Computed values

amorphous In$_2$O$_3$ (a-In$_2$O$_3$), O atom (bonded to 4 In; 2.69 Å from the defect) at an O vacancy (charge +2; the missing O was bonded to 3 In; nearest metals In at 2.2 Å, In at 2.3 Å, In at 2.4 Å, In at 3.1 Å and In at 3.2 Å) | r²SCAN (remark: such values missed their lab check; a learned potential made the glass) | oxygen-17 quadrupolar coupling C_Q: -2.20 MHz | EFG asymmetry parameter η: 0.33
cleavage of the Si–O bond of a Si(OH)$_2$-O unit in the ring cluster Si(OH)$_2$O(SiH$_2$O)$_4$ (modelling SiO$_2$) by H$_2$PO$_4$⁻ in aqueous solution, 3 further explicit waters, etchant at 1 mol/L, associative path | r2SCAN-D4/SMD//B3LYP-D4 (remark: this method missed its lab check) | ΔG$_{RC}$ relative to isolated reactants (T = 25 °C): 1.5 kJ mol⁻¹ | first transition-state free energy referenced to the reactants at infinite separation (silicon–oxygen bond formation, 25 °C): 28.5 kJ mol⁻¹ | Gibbs free energy of the intermediate (adduct) relative to the separated reactants at 25 °C: 24.5 kJ mol⁻¹ | Gibbs energy of the Si–O cleavage/H-transfer transition state TS2 at 25 °C relative to the reactants at infinite separation: 42.9 kJ mol⁻¹ | ΔG(separated reactants → product complex) at 25 °C: -5.2 kJ mol⁻¹
α-cristobalite SiO$_2$(101) with a single-silanol surface concentration of 4.9 × 10¹⁴ cm⁻², reaction Al-O-H* + TiCl4 → Al-O-TiCl3* + HCl (next cycle's ligand exchange; following O-H* + AlMe3 → O-AlMe2* + CH4 and then O-AlMe2* + H2O → O-AlMe(OH)* + CH4 and then O-AlMe(OH)* + H2O → O-Al(OH)2* + CH4; the grafted Al is bonded to one O and one OH of the surface), 1.63 nm² cell | RPBE//r2SCAN+rVV10 (remark: r2SCAN+rVV10 missed its lab check on barriers; the starting surface has a lower form) | activation energy E$_a$ measured from the adsorbed state: 0.19 eV | TS energy relative to isolated reactants: 0.36 eV | reverse activation barrier E$_a$,r with respect to the adsorbed products: 0.45 eV | effective activation barrier E$_{eff}$ (maximum height of any state above any preceding state, desorption included): 0.36 eV
bare (111)-oriented nickel surface, ordered monolayer of the alkyne C8H6 (R-C≡CH → RCC* + ½ H2, R = phenyl), 3.85 molecules per nm², 2 per cell | optB88-vdW on rev-vdW-DF2 geometries (remark: not checked against measurements; noisy by about 0.05 eV) | work function of the bare surface: 5.38 eV
CoSi2 [Fm-3m], added Zn atom, having taken the site of one Co, which it pushed off | r2SCAN + defect scattering theory (remark: not checked against measurements; less reliable, as a host atom has left its site) | residual resistivity per atomic percent in the dilute limit: 13.1 μΩ cm per at.%
amorphous Ga-Zn mixed oxide with a molar Ga-to-Zn ratio of 5:1, Zn atom (neighbours O at 1.95, 1.96 and 1.97 Å; H at 1.70 Å; nearest metal Ga at 2.96 Å; 1.7 Å from the defect) at interstitial H (charge -1; as H on metal; nearest metals Zn at 1.7 Å, Ga at 1.7 Å, Ga at 2.6 Å, Ga at 2.6 Å and Ga at 3.3 Å) | HSE06 ΔSCF on r2SCAN geometries (remark: not checked against measurements; a learned potential made the glass; usually not the lowest form at this charge; without the cell's charged background, about 0.2 eV higher per unit of positive charge) | Zn 2p XPS binding energy shift vs. the mean over Zn atoms in the defect-free film: 0.08 eV
antiferrodistortive TiSrO$_3$, magnesium substituting for titanium (Mg$_{Ti}$), net spin 0 μB at charge 0 and 1 μB at charge -1, in a metastable form at charge -1 | HSE06 (remark: one charge is never the lowest (negative U); depends on the cell's size; may include a distortion of the host itself) | (0/−) CTL above the VBM: 1.04 eV | (0/−) CTL below the CBM: 2.31 eV
near-interfacial V_Si center in an Al$_2$O$_3$-on-Si(001) stack, 8.6 Å into the Si from interface 1, the upper (001) face of Si against Al2O3, at a site bonded to 4 Si | r²SCAN (remark: one site in one model; a nearby site is lower; a lower state of another sort isn't counted; the same calculation in HSE06 missed its lab check) | thermodynamic charge-state transition energy (+1/0) from the top of the silicon valence band: 0.07 eV
hydroxylated m-HfO$_2$($\bar{1}$11) with 2.3 terminal and 2.3 bridging OH groups per nm², band of the C-H stretch of CH3 bonded to Al and Hf (the higher in wavenumber of 2 such; one mode per cell) at the reacting site after the step O-H* + AlMe3 → O-AlMe2* + CH4, 1.3 nm² cell | PBEsol (remark: not checked against measurements; the product may have lower forms) | IR intensity per cell with the field normal to the surface: 9.1 km/mol
solid Pt(C8H8NO)2 (C8H8NO has SMILES CC([O-])=Cc1ccccn1), molecular crystal, space group P21/c, 2 formula units per primitive cell, hypothetical packing copied from the Pd analogue | rev-vdW-DF2 (remark: this method missed its lab check on differences between like compounds; this functional's sublimation energies depend on the pseudopotentials) | static-lattice sublimation energy: 150.4 kJ mol⁻¹ | enthalpy of sublimation at 298 K: 146.6 kJ mol⁻¹ | cohesive energy of the crystal relative to unrelaxed molecules: 154.1 kJ mol⁻¹ | monomer relaxation energy E(optimized) − E(crystal geometry): -3.7 kJ mol⁻¹
aqueous reaction of the OH⁻ ion with Hf(OSiH$_3$)$_2$(OH)–OSiH$_3$ (a molecular model of hafnium silicate) to cleave the Hf–O linkage, 3 further explicit waters, etchant at 1 mol/L, hydrolysis | ωB97M-V/SMD//B3LYP-D4 (remark: this method missed its lab check; includes the metal's uptake of water; the metal may hold too few waters; forms with a further bridge, which can be much lower, were left out) | ΔG$_{RC}$ relative to isolated reactants (T = 25 °C): -87.8 kJ mol⁻¹ | ΔG(separated reactants → TS) at 25 °C for Hf–O rupture: -26.6 kJ mol⁻¹ | ΔG(separated reactants → product complex) at 25 °C: -60.3 kJ mol⁻¹
the aqueous cleavage of the Si-Ge bond of Si(GeH3)2(OH)-GeH3 (a cluster model of SiGe) by F⁻ with NH4⁺, 3 further explicit waters, etchant at 1 mol/L, its parts already together, associative path | PBE0-D3(BJ)/SMD//B3LYP-D4 (remark: this method missed its lab check; ωB97M-V's barriers for Ge and SiGe are far above those from measured etch rates) | maximum Gibbs energy rise from the reactants or any minimum to a later transition state at 25 °C: 51.1 kJ mol⁻¹ | log₁₀(k$_{TST}$/s⁻¹) per bond (25 °C, [preassociated etchant] = 1 M): 3.8